r2SCAN run on ThB12 (thorium dodecaboride) (Fm-3m, cubic) finished: ΔE_f = -0.3 eV/atom
r2SCAN+rVV10 run on Sb4SeS2 (R-3m, rhombohedral) finished: ΔE_f = -0.2 eV/atom
r2SCAN+U run on PaV3O6 (R3) finished: ΔE_f = -2.9 eV/atom
r2SCAN+rVV10 run on Rb5CuI4 (I4/mmm, tetragonal) finished: ΔE_f = -1.2 eV/atom
r2SCAN run on CaGeTe2 (Pm, monoclinic) finished: ΔE_f = -0.9 eV/atom
r2SCAN+rVV10 run on AuSn3Se2 (P-3m1) finished: ΔE_f = -0.3 eV/atom
HSE06+D3 run on Pb4SnTeS4 (R3m, rhombohedral) finished: ΔE_f = -0.5 eV/atom
r2SCAN run on VO (vanadium monoxide) (Pmmn, orthorhombic) finished: ΔE_f = -2.2 eV/atom; vs observed: VO (face-centred cubic, Fm-3m): formation enthalpy -431.8 kJ/mol (298 K)
r2SCAN+rVV10 run on Sc3Ni4Si4 (Immm) finished: ΔE_f = -0.9 eV/atom
r2SCAN run on CaTi4O9 (P4/n, tetragonal) finished: ΔE_f = -3.3 eV/atom
r2SCAN+rVV10 run on Tl2TiO3 (Pnma, orthorhombic) finished: ΔE_f = -2.1 eV/atom
r2SCAN run on Ta13W3 (Amm2, orthorhombic) finished: ΔE_f = 0.0 eV/atom
r2SCAN run on SrGe(BO3)2 (R-3, rhombohedral) finished: ΔE_f = -2.6 eV/atom
r2SCAN+rVV10 run on CaTiN2 (P4/nmm, tetragonal) finished: ΔE_f = -1.7 eV/atom
r2SCANh run on CuIn2AsTe2 (I-4m2, tetragonal) finished: ΔE_f = -0.4 eV/atom
r2SCAN run on HfTiZnN (P63mc, hexagonal) finished: ΔE_f = -1.1 eV/atom